{"compound": "Cl at the Σ5 (210)[001] symmetric tilt grain boundary in fcc Cu", "system": "substituting for Cu, 7.0 solute atoms per nm²", "method": "LAK + Landauer transport", "remark": "the same calculation in r2SCAN missed its lab check on pure metals' clean boundaries; the solute changed the boundary's structure; the solute may have parted the grains; may not be converged", "excess specific resistance relative to the clean boundary [fΩ m²]": 5.75, "Sharvin-corrected specific resistance [fΩ m²]": 5.89, "average reflection probability R [%]": 87.2, "area-normalized Landauer conductance [×10¹⁵ S/m²]": 0.1480}
{"compound": "F at the Σ3 (112) coherent twin (symmetric tilt about [1-10]) in bcc Mo", "system": "interstitial segregant, 8.22 atoms/nm² of boundary", "method": "PBEsol + Landauer transport", "remark": "the same calculation in r2SCAN missed its lab check on pure metals' clean boundaries; the solute changed the boundary's structure", "excess specific resistance relative to the clean boundary [fΩ m²]": 0.76, "Sharvin-corrected specific resistance [fΩ m²]": 1.40, "average reflection probability R [%]": 63.5, "area-normalized Landauer conductance [×10¹⁵ S/m²]": 0.4528}